First-principles data

Compound, Space group, Case, Theory, Result
Co₃GaAl₂In, #12, -4.5% (001) biaxial strain, PBEsol, volume 13.0 Å³ per atom
ordered Mg₀.₂₅Hg₀.₇₅Se₀.₇₅Te₀.₂₅, #156, "(11-20) in-plane biaxial strain of +3%, no out-of-plane cell relaxation", HSE06, theoretical band gap 0.00 eV
Fe3Ir2PdNi6, Pmm2, -, PBEsol, lattice constant a 3.587 Å; lattice constant b 3.615 Å; lattice constant c 10.82 Å; density 11.96 g/cm³; mean distance to the nearest neighbour 2.512 Å
Al₂Ir, #141, -, MACE-MPA-0 (machine-learned potential), volume 15.8 Å³ per atom